{"compound": "hydroxylated α-Al2O3(0001), with 15.3 bridging OH per nm²", "system": "band of the twist of CH2 bonded to C and Si (mixed with the rock of CH3 bonded to C; one mode per cell) at the reacting site after the step O-H* + Si(nPr)Cl3 → O-Si(nPr)Cl2* + HCl, 1.4 nm² cell", "method": "r²SCAN+rVV10", "remark": "the product may have lower forms", "share of the named motion in the band [%]": 41}
{"compound": "a-SiO2 surface at a coverage of 4.1 OH/nm²", "system": "band of the Si-O stretch of OH bonded to Si (mixed with the motion of the slab's own bonds; the lower in wavenumber of 2 such; 2 modes per cell) at the reacting site after the step O-H* + O-HfCl3* → (O)2HfCl2* + HCl (earlier: HfCl4 binds at O-H and loses Cl as HCl), supercell cross-section 1.5 nm²", "method": "r²SCAN+rVV10", "remark": "one small patch, and a learned potential made the glass; the product may have lower forms", "share of the named motion in the band [%]": 70}
{"compound": "β-Si3N4(0001) with NH2 and NH coverages of 6.0 and 6.0 nm⁻²", "system": "band of the wag of CH2 bonded to two C (mixed with the bend of CH bonded to two C and Ru; the higher in wavenumber of 2 such; one mode per cell) at the reacting site after the step Ru(chd)(CO)3 → Ru(chd)(CO)2* + CO (chd = 1,3-cyclohexadiene), supercell cross-section 1.5 nm²", "method": "r²SCAN+rVV10", "remark": "the product may have lower forms", "share of the named motion in the band [%]": 71}
{"compound": "pristine amorphous InGaZnO4", "system": "band of the symmetric Zn-O stretch of O bonded to Al and three Zn (mixed with the motion of the slab's own bonds; one mode per cell) at the reacting site before the step AlMe2* → AlMe* + Me* (earlier: AlMe3 monomer dissociates at its bond to Me), supercell cross-section 1.2 nm²", "method": "r²SCAN+rVV10", "remark": "one small patch, and a learned potential made the glass; less sure, as it couples to atoms that were held", "share of the named motion in the band [%]": 52}
{"compound": "a-HfO2 surface at a coverage of 6.7 OH/nm²", "system": "band of the Hf-O stretch of OH bonded to two Hf (one mode per cell) at the reacting site before the step O-H* + O-HfCl3* → (O)2HfCl2* + HCl (earlier: HfCl4 binds at O-H and loses Cl as HCl), supercell cross-section 1.2 nm²", "method": "r²SCAN+rVV10", "remark": "one small patch, and a learned potential made the glass; less sure, as it couples to atoms that were held", "share of the named motion in the band [%]": 72}